Calculated properties

When monoclinic MgCd$_2$Se$_3$ (Cc) is calculated with DD-RSH-CAM with spin-orbit coupling, the calculated DD-RSH-CAM direct–fundamental gap difference E$_g$,dir − E$_g$ is 0.00 eV.
We ran DD-RSH-CAM with spin-orbit coupling on cubic BaSrHfZrO$_6$ (F-43m) and found that its calculated DD-RSH-CAM direct–fundamental gap difference E$_g$,dir − E$_g$ is 0.00 eV.
We ran DD-RSH-CAM with spin-orbit coupling on beta-InSe (P63/mmc) and found that its calculated DD-RSH-CAM direct–fundamental gap difference E$_g$,dir − E$_g$ is 0.00 eV.
We ran DD-RSH-CAM with spin-orbit coupling on tetragonal Mg$_5$Te$_4$S (I-4m2) and found that its calculated DD-RSH-CAM direct–fundamental gap difference E$_g$,dir − E$_g$ is 0.00 eV.
We ran DD-RSH-CAM with spin-orbit coupling on triclinic Ba$_3$Ga$_4$O$_9$ (P-1) and found that its calculated DD-RSH-CAM direct–fundamental gap difference E$_g$,dir − E$_g$ is 0.06 eV.
We ran DD-RSH-CAM with spin-orbit coupling on Y4O4S3 (Amm2) and found that its calculated DD-RSH-CAM direct–fundamental gap difference E$_g$,dir − E$_g$ is 0.00 eV.
We ran DD-RSH-CAM with spin-orbit coupling on monoclinic Li$_4$InSbO$_6$ (C2) and found that its calculated DD-RSH-CAM direct–fundamental gap difference E$_g$,dir − E$_g$ is 0.19 eV.
We ran DD-RSH-CAM with spin-orbit coupling on orthorhombic AgMgGaTe$_3$ (C222$_1$) and found that its calculated DD-RSH-CAM direct–fundamental gap difference E$_g$,dir − E$_g$ is 0.00 eV.
We ran DD-RSH-CAM on Na3AlF6 (P21/c) and found that its calculated DD-RSH-CAM direct–fundamental gap difference E$_g$,dir − E$_g$ is 0.08 eV.
When orthorhombic NbVO$_5$ (Pnma) is calculated with DD-RSH-CAM with spin-orbit coupling, the calculated DD-RSH-CAM direct–fundamental gap difference E$_g$,dir − E$_g$ is 0.03 eV.
When monoclinic Ga$_5$As$_3$S$_3$ (Cm) is calculated with DD-RSH-CAM with spin-orbit coupling, the calculated DD-RSH-CAM direct–fundamental gap difference E$_g$,dir − E$_g$ is 0.00 eV.
We ran DD-RSH-CAM on Ca$_3$Al$_2$Si$_3$O$_{12}$ garnet and found that its calculated DD-RSH-CAM direct–fundamental gap difference E$_g$,dir − E$_g$ is 0.00 eV.
When orthorhombic Sc$_2$TiO$_5$ (Cmc2$_1$) is calculated with DD-RSH-CAM, the calculated DD-RSH-CAM direct–fundamental gap difference E$_g$,dir − E$_g$ is 0.05 eV.
When tetragonal Zn$_2$SiS$_4$ (I-42m) is calculated with DD-RSH-CAM with spin-orbit coupling, the calculated DD-RSH-CAM direct–fundamental gap difference E$_g$,dir − E$_g$ is 0.26 eV.
We ran DD-RSH-CAM with spin-orbit coupling on TlAlF4 (P4/mmm) and found that its calculated DD-RSH-CAM direct–fundamental gap difference E$_g$,dir − E$_g$ is 0.09 eV.
When rutile TiO2 (P42/mnm) is calculated with DD-RSH-CAM, the calculated DD-RSH-CAM direct–fundamental gap difference E$_g$,dir − E$_g$ is 0.00 eV.
We ran DD-RSH-CAM on triclinic Al$_2$Si$_4$O$_{10}$(O$_2$) (P-1) and found that its calculated DD-RSH-CAM direct–fundamental gap difference E$_g$,dir − E$_g$ is 0.00 eV.
We ran DD-RSH-CAM with spin-orbit coupling on stannite Cu$_2$ZnSiTe$_4$ and found that its calculated DD-RSH-CAM direct–fundamental gap difference E$_g$,dir − E$_g$ is 0.07 eV.
We ran DD-RSH-CAM with spin-orbit coupling on Tl3TaS4 (I-43m) and found that its calculated DD-RSH-CAM direct–fundamental gap difference E$_g$,dir − E$_g$ is 0.25 eV.
When orthorhombic Mg$_2$CdSe$_3$ (Cmc2$_1$) is calculated with DD-RSH-CAM with spin-orbit coupling, the calculated DD-RSH-CAM direct–fundamental gap difference E$_g$,dir − E$_g$ is 0.00 eV.
We ran DD-RSH-CAM with spin-orbit coupling on trigonal Se (P3$_1$21) and found that its calculated DD-RSH-CAM direct–fundamental gap difference E$_g$,dir − E$_g$ is 0.10 eV.
When tetragonal CuBe$_2$GaS$_4$ (I-42m) is calculated with DD-RSH-CAM with spin-orbit coupling, the calculated DD-RSH-CAM direct–fundamental gap difference E$_g$,dir − E$_g$ is 0.12 eV.
When monoclinic Sr$_3$Si$_2$As$_4$ (C2/c) is calculated with DD-RSH-CAM with spin-orbit coupling, the calculated DD-RSH-CAM direct–fundamental gap difference E$_g$,dir − E$_g$ is 0.00 eV.
When trirutile ZnSb$_2$O$_6$ is calculated with DD-RSH-CAM with spin-orbit coupling, the calculated DD-RSH-CAM direct–fundamental gap difference E$_g$,dir − E$_g$ is 0.00 eV.